When rhombohedral ordered Sn0.1Ge0.1Si0.8 [#160] (+1.5% biaxial strain in the (0001) plane, other dimensions held) is calculated with PBEsol, the theoretical band gap is 0.00 eV.
When orthorhombic Fe4O3F5 [#38] (-1.5% uniaxial strain along [010]) is calculated with PBE (remark: doubtful), the density of states within about 0.4 eV of the Fermi energy is 0.357 states/eV per atom and the spin polarization near the Fermi level is -5.52 %.